First-principles data

Within HISS, a Si dangling bond (backed by three Si, a model of the Pb1 centre) with Al in place of the Si near the interface of Si4O5N2/Si(001) interface (in the silicon, 1.1 Å away from interface 2) (remark: one site in one model; shallow levels aren't counted) is found to have a stable charge state at the Si VBM of 2 e and a stable charge state at the Si CBM of 0.00 e.
Within r2SCAN+rVV10 on rescaled rev-vdW-DF2 geometries, a single Ir-for-Si substitution in the terminating Si plane of NbSi2(10-12) (Ir moves off-site on relaxation) (remark: the same calculation in rev-vdW-DF2 missed its lab check on pure metals) is found to have a ΔE_sub (Ir from Ir(s), Si to Si(s)) of 1.48 eV and an E_seg (vs. equivalent site 4.1 Å deep, negative when this site is preferred) of -0.06 eV.
An O atom (bonded to 3 Ga; 2.86 Å from the defect) at an O vacancy holding one H (charge +1; as H on metal; the missing O was bonded to 2 In and 1 Ga; nearest metals Ga at 1.7 Å, In at 2.1 Å, In at 2.3 Å, Ga at 3.4 Å and Ga at 3.5 Å) in amorphous In-Ga-O with In:Ga = 1:2 was studied in r2SCAN (remark: such values missed their lab check; a learned potential made the glass), where its ¹⁷O quadrupole coupling constant (C_Q) equals 6.05 MHz and its EFG tensor asymmetry equals 0.22.
The He(i) defect in W (space group Pm-3n) (preferred site, He(g) reference state) was studied in RPBE on rescaled r2SCAN geometries (remark: not checked against measurements), where its solution energy E_sol excluding zero-point energy equals 5.79 eV and its energy of solution corrected for zero-point vibrations using r2SCAN frequencies equals 5.89 eV.
Within HISS, Mg on Si's site next to a vacancy of Si in 4H-SiC (space group P63mc) (on the quasi-cubic site of Si and the quasi-cubic site of Si, net spin 0 μB at charge 0 and 1 μB at charge -1, in a metastable form at charge -1) (remark: the same atoms are lower as another defect; the spin is unsure; may be a broken-symmetry spin state; other motions may carry the capture; such barriers missed their lab check, and real ones can be far lower) is found to have a Marcus electron-capture barrier, q = 0 of 0.69 eV.
the elementary step Al(dmap)I2* → AlI2* + dmap* on NiAl(100) (Al termination) (dmap: 1-dimethylamino-2-propoxide) was studied in r2SCAN+rVV10//rev-vdW-DF2 (remark: this method puts whole depositions too far uphill; an adsorbate has partly split), where its ΔEr (each adsorbed species calculated separately) equals 0.20 eV.
Within PBEsol, the band of the twist of CH2 bonded to two C (mixed with the wag of CH2 bonded to C and Ir; the higher in wavenumber of 2 such; one mode per cell) at the reacting site after the step Ru(EtCp)2 → C14H17Ru* + H* (Ru(EtCp)2 dissociates at a C-H bond of an ethyl's CH3) on clean Ir(111) surface (cell area 1.0 nm²) (remark: such values missed their lab check in r2SCAN+rVV10; the product may have lower forms) is found to have a harmonic vibrational wavenumber ν̃ of 1166 cm⁻¹.
The W(i) defect in zinc-blende GaAs (space group F-43m) (charge +3, spin 3/2, about Td symmetry, nucleus: Ga with 4 As at 2.37 to 2.53 Å and 1 W at 2.69 Å, 2.69 Å from the atom with the most spin, mean of 4 alike) was studied in HSE06, where its site spin magnetisation (Voronoi-cell integration) equals 0.029 electrons, its l = 0 projected spin population in the atom's PAW sphere equals -0.009 electrons, its l = 1 component of the spin population in the atom's PAW sphere equals -0.013 electrons and its d-projected spin magnetization within the atom's PAW sphere equals 0.029 electrons.
Within PBE0-D3(BJ)//ωB97X-D3(BJ), the gas-phase protolysis Si(CH3)4 + HI → SiI(CH3)3 + CH4 (remark: the same calculation in ωB97M-V missed its lab check on activation energies) is found to have an enthalpy of activation at 298 K (singlet pathway, from separated reactants) of 120.7 kJ mol⁻¹.
Sc(Al)-V(N) in wurtzite AlN (charge 0, spin 1/2, about Cs symmetry, nucleus: Al with 4 N at 1.86 to 1.90 Å, 3.26 Å from the atom with the most spin, mean of 2 alike) was studied in PBEsol on HSE06 geometries (remark: the sign means little, as η is near 1), where its aluminum-27 nuclear quadrupole coupling eQV_zz/h equals 2.26 MHz.
an As dangling bond backed by one As atom, one Ga atom and one In atom near the Al2O3 interface with the As-terminated (001) face of In0.5Ga0.5As (1.3 Å into the In0.5Ga0.5As from interface 1, the upper As-terminated (001) face of In0.5Ga0.5As against Al2O3, total charge 0, reaction: As-H → bare As + H on a nearby anion) was studied in r2SCAN + harmonic transition-state theory (remark: one path at one site in one model; only H's modes are counted; no tunnelling; not checked against measurements), where its ratio of forward rate constants for H and D, kf(H)/kf(D), at 125 °C equals 2.1 and its ratio of forward rate constants for H and D, kf(H)/kf(D), at 400 °C equals 1.7.
the first transition state in the aqueous cleavage of the Si-O bond of Si(OH)3-OPO(OH)2 (a cluster model of phosphosilicate glass) by two HF (3 further explicit waters, etchant at 1 mol/L, its parts already together, associative path; at this point: Si-F forms and H transfer) was studied in B3LYP-D4/C-PCM, where its Si–O distance to the leaving group equals 1.669 Å, its imaginary frequency magnitude equals 188 cm⁻¹, its length of the partially formed Si-F bond equals 2.172 Å and its angle of the bond being formed to the leaving-group bond equals 82 °.
An H atom (of a hydroxyl; nearest O at 0.974 and 2.06 Å; its O has Zn at 2.00 Å (which has 5 O), Zn at 2.03 Å (4 O)) at interstitial H (charge -1; as a hydroxyl; nearest metals Zn at 2.4 Å, Zn at 2.4 Å, Zn at 2.7 Å, Zn at 2.9 Å and Ga at 3.3 Å) in amorphous Ga-Zn-O with Ga:Zn = 1:2 was studied in r2SCAN (remark: such values missed their lab check, which had only other elements; a learned potential made the glass; metals trap two of the electrons, and in HSE06 such forms are almost never as stable as charge +1; includes a lasting rearrangement of the glass), where its ²H quadrupole coupling constant C_Q equals 0.271 MHz and its EFG tensor asymmetry equals 0.10.
hydrogen outdiffusion at the ruthenium (10-11) surface (H coverage 1.5 nm⁻², lowest-energy subsurface site (depth ≤ 2.15 Å) → lowest-energy adsorption site) was studied in rev-vdW-DF2 (remark: this method missed its lab check), where its overall barrier height excluding zero-point energy equals 0.49 eV, its change in the energy barrier on including zero-point energy equals 0.04 eV and its frequency prefactor evaluated at 300 °C equals 8.7e+12 s⁻¹.
Within r2SCAN, an O atom (bonded to 3 Ga; 3.59 Å from the defect) at interstitial H (charge +1; as a hydroxyl; nearest metals Ga at 2.3 Å, Ga at 2.6 Å, Ga at 2.7 Å, Ga at 2.7 Å and Ga at 2.9 Å) in amorphous Ga2O3 (remark: such values missed their lab check; a learned potential made the glass) is found to have a ¹⁷O quadrupole coupling constant (C_Q) of 5.93 MHz and an EFG tensor asymmetry of 0.21.
the aqueous oxidation of the Si-C bond in SiF3-CH2SiH3, a cluster model of SiC or SiCO, by the HO2⁻ anion (1 M etchant, +3 explicit H2O, multi-step oxidation) was studied in DLPNO-CCSD(T)/CBS//B3LYP-D4 plus ωB97M-V/SMD solvation (remark: this method missed its lab check), where its ΔG of the reactant complex vs. separated reactants (25 °C) equals 28.8 kJ mol⁻¹, its free-energy difference at 25 °C (first intermediate, an adduct, minus separated reactants) equals -29.9 kJ mol⁻¹, its ΔG‡(TS2) with respect to the separated reactants for Si–O bond formation at 25 °C equals -3.1 kJ mol⁻¹, its ΔG of the second intermediate vs. separated reactants (adduct, 25 °C) equals -0.9 kJ mol⁻¹, its Gibbs energy of the third transition state relative to the separated reactants (C-O forms, Si-C breaks, O-O breaks and H transfer, 25 °C) equals 87.0 kJ/mol and its Gibbs free energy of the product complex relative to the separated reactants at 25 °C equals -369.9 kJ mol⁻¹.
Within HSE06, the Os(Hf) defect in monoclinic HfO2 (charge +2, spin 1, about C1 symmetry, nucleus: O with 1 Os at 2.02 Å and 3 Hf at 2.23 to 2.35 Å, 2.02 Å from the atom with the most spin) is found to have an isotropic part of the ¹⁷O hyperfine tensor of -4.25 MHz, an axial component of the ¹⁷O hyperfine tensor, (A∥ − A_iso)/2 of -4.74 MHz, an electric quadrupole interaction constant eQV_zz/h of O-17 of -5.73 MHz, an asymmetry parameter of the electric-field-gradient (EFG) tensor of 0.34, a site spin magnetisation (Voronoi-cell integration) of 0.086 electrons and a l = 0 projected spin population in the atom's PAW sphere of 0.001 electrons.
An O atom (bonded to 1 Ga and 2 Zn; 3.00 Å from the defect) at interstitial H (charge -1; as H on metal; nearest metals Zn at 1.6 Å, Zn at 1.7 Å, Zn at 2.7 Å, Zn at 2.9 Å and Zn at 3.0 Å) in amorphous Ga-Zn-O with Ga:Zn = 1:5 was studied in HSE06 on r2SCAN geometries (remark: such values missed their lab check; a learned potential made the glass; usually not the lowest form at this charge; includes a lasting rearrangement of the glass), where its ¹⁷O quadrupole coupling constant (C_Q) equals 5.84 MHz.
La on Al's site next to Si on Al's site in alpha-Al2O3 (space group R-3c) (in its lowest form at each charge) was studied in DD-r2SCAN (remark: the pair may not be bound; not checked against measurements), where its relaxation volume for q = +2, EF at the VBM equals 16.2 Å³ and its Ω_rel for q = +2 with EF at the conduction-band minimum equals 32.3 Å³.
An F atom (bonded to Hf, and to Co of the surface; one of 2 alike) of intact adsorbed HfF4 on clean Co(0001) surface (areal coverage of 1.19 per square nanometer) was studied in PBEsol ΔSCF on r2SCAN+rVV10 geometries (remark: its lab check passed, but had no case like this), where its EB(F 1s) (EF = 0, calibrated to one experimental line) equals 684.14 eV.
Within RPBE//rev-vdW-DF2, silicon-assisted abstraction RhCl3* + Si* → RhCl2* + SiCl* on Rh(111) precovered with 9.9 Si per nm² (surface cell area 1.01 nm²) (remark: a bond is so stretched that an adsorbate may be little more than its pieces; it may split as it lands) is found to have an activation energy Ea (reference: reactants adsorbed separately) of 0.48 eV.
An O atom (bonded to 3 Al at 1.77 to 1.81 Å; 2.0 Å from the defect's centre; 3.0 Å into the amorphous Al2O3 from the interface) at an O vacancy (charge +2; 4.2 Å into the amorphous Al2O3 from the interface) in a stack of amorphous HfO2 on amorphous Al2O3 was studied in PBEsol ΔSCF on HSE06 geometries (remark: atoms' shifts narrowly missed their lab check; one small model of the interface; includes a wider rearrangement of the stack), where its O 1s chemical shift relative to the same atom in the absence of the defect equals 1.34 eV, its O 1s binding-energy shift excluding final-state screening, vs. the same atom with no defect equals 1.40 eV and its contribution of final-state screening to the oxygen 1s XPS shift compared with the same atom without the defect equals -0.06 eV.
Si0.5Ge0.5(100)-(2×1), with one H on each dimer atom, after adsorbing 4.9 HCl per nm² (1.23 nm² cell) was studied in HSE06//r2SCAN+rVV10 (remark: a rebuilt layer, which a real surface needn't reach; one random arrangement of the alloy; r2SCAN+rVV10 missed its lab check on level shifts), where its vacuum level shift relative to the unmodified surface, referenced to the electrostatic potential deep in the slab equals 0.57 eV.
A surface N atom (bonded to 2 H and Si, and to Si of the adsorbate; donating an H bond to N; level with the adsorbate-free surface's top heavy atom; one of 2 alike) beside intact adsorbed SiH2Cl2 on β-Si3N4(10-10) with 4.5 NH2 and 4.5 NH per nm² (coverage 0.76 per nm²) was studied in r2SCAN on r2SCAN+rVV10 geometries, where its Bader charge on N in the ground state equals -1.72 e and its N Bader charge (core-hole state, incl. hole charge) equals -1.49 e.